Calculated properties

Crystal  Space group  Method  B0 [GPa]
monoclinic Nb2Rh4Zn3  C2/m  DFT-r2SCAN  203
scheelite-type NaReO4  -  DFT-r2SCAN  32